Simulation summary

IGZO (InGaZnO4) in P2/m, no. 10, F interstitial defect, Ga and Zn ordered in rows, charge 0, spin 1/2, about Cs symmetry, nucleus: Ga with 5 O at 1.90 to 2.00 Å, 2.0 Å from the atom with the most spin / DFT-HSE06 (remark: the isotropic part lacks core polarization) / gallium-69 contact hyperfine constant -117 MHz / axial hyperfine coupling constant b of ⁶⁹Ga (with A∥ = a + 2b) -2.82 MHz
gallium nitride (GaN), Li incorporated on the Ga sublattice, charge +1, spin 3/2, about Cs symmetry, nucleus: Ga with 4 N at 1.93 to 1.95 Å, 1.95 Å from the atom with the most spin / DFT-HSE06 (remark: a lower, rearranged state exists; the ground state is unsure; the isotropic part lacks core polarization) / gallium-69 contact hyperfine constant -31.7 MHz / axial hyperfine coupling constant b of ⁶⁹Ga (with A∥ = a + 2b) 0.37 MHz
monoclinic gallium oxide, N incorporated on the O sublattice complexed with N incorporated on the O sublattice, charge +1, spin 1/2, on the O site with 3 Ga at a mean 1.87 Å and the O site with 3 Ga at a mean 1.87 Å, about C2h symmetry, nucleus: Ga with 3 O at 1.82 to 1.87 Å and 1 N at 1.97 Å, 1.97 Å from the atom with the most spin, mean of 4 alike / DD-PBE0 on HSE06 geometries (remark: this charge is never the stable one; the isotropic part lacks core polarization) / gallium-69 contact hyperfine constant -9.48 MHz / axial hyperfine coupling constant b of ⁶⁹Ga (with A∥ = a + 2b) 5.98 MHz
gallium arsenide (GaAs), N interstitial defect, charge 0, spin 1/2, about C2v symmetry, nucleus: Ga with 4 As at 2.41 to 2.44 Å, 2.41 Å from the atom with the most spin, mean of 2 alike / r²SCAN on HSE06 geometries (remark: the isotropic part lacks core polarization; in a test radical the isotropic part was over 25% off the all-electron value) / gallium-69 contact hyperfine constant -32.6 MHz / axial hyperfine coupling constant b of ⁶⁹Ga (with A∥ = a + 2b) -2.92 MHz